DFT results

substitutional W at the Al site of the Σ5 (310)[001] symmetric tilt grain boundary in CsCl-type RuAl, one impurity atom per 0.84 nm² by r2SCAN (remark: not checked against measurements) → minimum segregation energy over all sites, relative to a substitutional site in bulk RuAl (negative if bound) 0.47 eV